| Compound | Symmetry | Functional | Average DOS within approximately ±0.4 eV of the Fermi level [states/eV per atom] |
|---|---|---|---|
| AgAu2Ge | Cmcm | r2SCAN-L | 0.308 |